Computed values

- Au1 Pd3 Y2 [P4mm], [100] axis strained uniaxially by +1.5%: HISS E_strained − E_unstrained 0.757 meV/atom, applied uniaxial stress (σ > 0 for tension) 0.879 GPa
- Ag3 Cu1 Ti4 Zr4 [Cm], biaxial ε∥ = +3%, (010) plane: PET-OMat-S (machine-learned potential) E_strained − E_unstrained 11.61 meV/atom, average in-plane normal stress (+ tensile, − compressive) 3.271 GPa
- Ca1 Mn2 Sb2 [P-3m1], ε_biax = +3% in the (0001) plane, all other strains zero: PET-OMat-S (machine-learned potential) (remark: not the ground state; doubtful: it relaxed to a cell whose proportions differ from the given one's by over 8%) E_strained − E_unstrained 12.68 meV/atom, average in-plane normal stress (+ tensile, − compressive) 2.392 GPa
- Ba4Sr3MgGe4 [Pm], +2.25% biaxial strain in the (001) plane: MACE-MPA-0+D3(BJ) (machine-learned potential) E_strained − E_unstrained 4.546 meV/atom, average in-plane normal stress (+ tensile, − compressive) 0.944 GPa
- P14 Sn1 Zn1 [Pnma], [010] axis strained uniaxially by +3%: WC E_strained − E_unstrained 7.892 meV/atom, applied uniaxial stress (σ > 0 for tension) 4.308 GPa
- scheelite-type CaMoO4 [I4_1/a], biaxial ε∥ = +2%, (001) plane: PBEsol E_strained − E_unstrained 4.544 meV/atom, average in-plane normal stress (+ tensile, − compressive) 2.983 GPa
- In6 Ir1 O12 [R-3], [0001] axis strained uniaxially by +1%: PBEsol E_strained − E_unstrained 0.597 meV/atom, applied uniaxial stress (σ > 0 for tension) 1.720 GPa
- Ag1 Au4 Sn3 Sr2 [P-4m2], biaxial ε∥ = +2%, (001) plane: PET-OMat-S (machine-learned potential) E_strained − E_unstrained 1.266 meV/atom, average in-plane normal stress (+ tensile, − compressive) 0.440 GPa
- Cu1 Na1 Se1 [Cmme], biaxial ε∥ = +2%, (001) plane: AM05 E_strained − E_unstrained 1.212 meV/atom, average in-plane normal stress (+ tensile, − compressive) 0.456 GPa
- O3 Ru1 Sr1 [Imma], biaxial ε∥ = +2%, (010) plane: r2SCAN (remark: doubtful) E_strained − E_unstrained 10.83 meV/atom
- Co4RhNiAl6 [Imm2], +1% uniaxial strain along [001]: PET-OMat-S (machine-learned potential) E_strained − E_unstrained 0.836 meV/atom, applied uniaxial stress (σ > 0 for tension) 2.235 GPa
- As2 In5 N2 Sb1 [R3m], [0001] axis strained uniaxially by +2%: r2SCAN E_strained − E_unstrained 3.464 meV/atom, applied uniaxial stress (σ > 0 for tension) 2.377 GPa
- Nb1 Se4 Sn1, two-dimensional structure, strained +3% along both in-plane axes: PET-OMat-S (machine-learned potential) E_strained − E_unstrained 14.31 meV/atom, average in-plane stress (tensile positive) 1.710 N/m
- Ga4 Mn5 Zn1 [P4/mmm], biaxial ε∥ = +2.4%, (001) plane: SevenNet-0 (machine-learned potential) E_strained − E_unstrained 4.611 meV/atom, average in-plane normal stress (+ tensile, − compressive) 2.214 GPa
- Ge1 Mn3 [Pm-3m], [001] axis strained uniaxially by +1.5%: r2SCAN (remark: doubtful) E_strained − E_unstrained 1.190 meV/atom, applied uniaxial stress (σ > 0 for tension) 2.105 GPa
- AgZn5 [Cmmm], -2.4% biaxial strain in the (001) plane: r2SCAN (remark: doubtful) E_strained − E_unstrained 7.501 meV/atom
- Br1 Ca1 O6 Rh1 [P312], biaxial ε∥ = -2.4%, (0001) plane: r2SCAN E_strained − E_unstrained 15.69 meV/atom, average in-plane normal stress (+ tensile, − compressive) -8.389 GPa
- ordered In0.5Ga0.5As0.25Sb0.75 [R-3m], -2.25% axial strain along [0001] at fixed cross-section: PBEsol E_strained − E_unstrained 3.039 meV/atom, applied uniaxial stress (σ > 0 for tension) -1.849 GPa
- ordered Mg0.375Hg0.125Zn0.5Se [P3m1], biaxial ε∥ = -2%, (0001) plane: PET-MAD-S 1.6 (machine-learned potential) E_strained − E_unstrained 6.314 meV/atom, average in-plane normal stress (+ tensile, − compressive) -2.075 GPa
- rhombohedral perovskite BiAlO3, biaxial ε∥ = -0.5%, (11-20) plane: r2SCAN E_strained − E_unstrained 0.628 meV/atom, average in-plane normal stress (+ tensile, − compressive) -1.476 GPa
- Sc8Cd3Ag [C2/m], +3.38% shear strain between [010] and [100]: PET-OMAD-S (machine-learned potential) E_strained − E_unstrained 2.275 meV/atom, τ_shear 0.989 GPa
- Al2B6N5P3 [P3m1], -1% uniaxial strain along [1-100]: PBEsol E_strained − E_unstrained 0.962 meV/atom, applied uniaxial stress (σ > 0 for tension) -3.366 GPa
- N5 Sc4 Y1 [R-3m], [1-100] axis strained uniaxially by +2%: PBEsol E_strained − E_unstrained 5.058 meV/atom, applied uniaxial stress (σ > 0 for tension) 6.965 GPa
- beta-Li3TaO4, [100] axis strained uniaxially by -2%: r2SCAN E_strained − E_unstrained 1.260 meV/atom, applied uniaxial stress (σ > 0 for tension) -2.126 GPa